Computed values

## 1,3-dimethylimidazol-2-ylidene adsorbed on Si(100)-(2×1), with one H on each dimer atom, coverage 0.85 per nm², intact
r2SCAN+rVV10 results
deformation energy of the surface: 0.05 eV
deformation energy of the adsorbate: 0.01 eV
interaction energy of the deformed adsorbate and surface: -0.48 eV
nonlocal dispersion term of the adsorption energy: -0.28 eV

## HF adsorbed on α-cristobalite SiO2(101) with a mixed termination of 2.4 trimethylsiloxy and 2.4 OH nm⁻², coverage 0.61 per nm², intact
r2SCAN+rVV10 results
remark: one of several forms of this termination
deformation energy of the surface: 0.11 eV
deformation energy of the adsorbate: 0.03 eV
interaction energy of the deformed adsorbate and surface: -0.82 eV
nonlocal dispersion term of the adsorption energy: -0.10 eV
zero-point energy change on adsorption: 0.08 eV
highest harmonic wavenumber of the adsorbate: 3373 cm-1

## HCl adsorbed on the hydroxylated (0001) surface of α-Al2O3 carrying 5.1 terminal and 5.1 bridging OH per nm², coverage 0.73 per nm², intact
r2SCAN+rVV10 results
remark: at best metastable, as a reacted form is lower in r2SCAN+rVV10
deformation energy of the surface: 0.02 eV
deformation energy of the adsorbate: 0.00 eV
interaction energy of the deformed adsorbate and surface: -0.25 eV
nonlocal dispersion term of the adsorption energy: -0.11 eV
zero-point energy change on adsorption: 0.05 eV
highest harmonic wavenumber of the adsorbate: 2922 cm-1

## COS adsorbed on the clean TiN(100) surface, coverage 0.86 per nm², intact
r2SCAN+rVV10 results
deformation energy of the surface: 0.69 eV
deformation energy of the adsorbate: 2.56 eV
interaction energy of the deformed adsorbate and surface: -4.77 eV
nonlocal dispersion term of the adsorption energy: -0.30 eV
zero-point energy change on adsorption: 0.04 eV
highest harmonic wavenumber of the adsorbate: 1369 cm-1

## atomic F on the unpassivated (-111) facet of m-HfO2, coverage 0.76 per nm²
r2SCAN+rVV10 results
deformation energy of the surface: 2.26 eV
interaction energy of the deformed adsorbate and surface: -5.48 eV
nonlocal dispersion term of the adsorption energy: -0.13 eV
zero-point energy change on adsorption: 0.05 eV
highest harmonic wavenumber of the adsorbate: 462 cm-1

## SiPh(OMe)3 adsorbed on amorphous Si3N4 with 4.3 NH2 and 4.3 NH per nm², coverage 0.43 per nm², intact
r2SCAN+rVV10 results
remark: one small patch, and a learned potential made the glass; the surface is metastable, as it has a lower form
deformation energy of the surface: 0.13 eV
deformation energy of the adsorbate: 0.07 eV
interaction energy of the deformed adsorbate and surface: -1.25 eV
nonlocal dispersion term of the adsorption energy: -0.59 eV

## HexSH adsorbed on bare Cu(111), coverage 0.67 per nm², intact
r2SCAN+rVV10 results
deformation energy of the surface: 0.06 eV
deformation energy of the adsorbate: 0.04 eV
interaction energy of the deformed adsorbate and surface: -1.51 eV
nonlocal dispersion term of the adsorption energy: -0.63 eV

## clean NiSi(010) with adsorbed HfCl4, face indexed in Pnma with b the shortest axis, coverage 0.89 per nm², intact
r2SCAN+rVV10 results
remark: the thin slab distorts; the surface is metastable, as it has a lower form
deformation energy of the surface: 0.47 eV
deformation energy of the adsorbate: 3.04 eV
interaction energy of the deformed adsorbate and surface: -5.58 eV
nonlocal dispersion term of the adsorption energy: -0.64 eV
zero-point energy change on adsorption: 0.03 eV
highest harmonic wavenumber of the adsorbate: 367 cm-1

## adsorbed H2 on rutile TiO2(110) after fluorination to 5.2 terminal plus 5.2 bridging F per nm², coverage 0.87 per nm², intact
r2SCAN+rVV10 results
remark: the surface is metastable, as it has a lower form
deformation energy of the surface: 0.00 eV
deformation energy of the adsorbate: 0.00 eV
interaction energy of the deformed adsorbate and surface: -0.06 eV
nonlocal dispersion term of the adsorption energy: -0.04 eV
zero-point energy change on adsorption: 0.04 eV
highest harmonic wavenumber of the adsorbate: 4403 cm-1

## Si(OEt)4 adsorbed on bare W(110), coverage 0.88 per nm², intact
r2SCAN+rVV10 results
remark: partly dissociated, with a bond stretched by over 18%; at best metastable, as a reacted form is lower in r2SCAN+rVV10
deformation energy of the surface: 0.26 eV
deformation energy of the adsorbate: 4.10 eV
interaction energy of the deformed adsorbate and surface: -7.01 eV
nonlocal dispersion term of the adsorption energy: -1.20 eV

## Hf(NMe2)4 adsorbed on bare α-MoO3(010), coverage 0.77 per nm², intact
r2SCAN+rVV10 results
remark: the gap nearly closes, so it's sensitive to the cell and method
deformation energy of the surface: 0.42 eV
deformation energy of the adsorbate: 1.65 eV
interaction energy of the deformed adsorbate and surface: -3.91 eV
nonlocal dispersion term of the adsorption energy: -0.68 eV

## atomic Cl adsorbed on fluorinated monoclinic ZrO2(001), with 7.5 bridging F per nm², coverage 0.93 per nm²
r2SCAN+rVV10 results
deformation energy of the surface: 0.30 eV
interaction energy of the deformed adsorbate and surface: -1.40 eV
nonlocal dispersion term of the adsorption energy: -0.16 eV
zero-point energy change on adsorption: 0.03 eV
highest harmonic wavenumber of the adsorbate: 301 cm-1

## GaEt3 adsorbed on bare NiAl(110), coverage 1.08 per nm², intact
r2SCAN+rVV10 results
remark: at best metastable, as a reacted form is lower in r2SCAN+rVV10
deformation energy of the surface: 0.13 eV
deformation energy of the adsorbate: 1.31 eV
interaction energy of the deformed adsorbate and surface: -2.43 eV
nonlocal dispersion term of the adsorption energy: -0.65 eV

## AlMe2Cl adsorbed on a free monolayer of MoSe2, coverage 0.66 per nm², intact
r2SCAN+rVV10 results
deformation energy of the surface: 0.01 eV
deformation energy of the adsorbate: 0.13 eV
interaction energy of the deformed adsorbate and surface: -0.72 eV
nonlocal dispersion term of the adsorption energy: -0.34 eV

## H2O2 adsorbed on freestanding monolayer h-BN, coverage 0.74 per nm², intact
r2SCAN+rVV10 results
deformation energy of the surface: 0.01 eV
deformation energy of the adsorbate: 0.00 eV
interaction energy of the deformed adsorbate and surface: -0.24 eV
nonlocal dispersion term of the adsorption energy: -0.10 eV
zero-point energy change on adsorption: 0.03 eV
highest harmonic wavenumber of the adsorbate: 3746 cm-1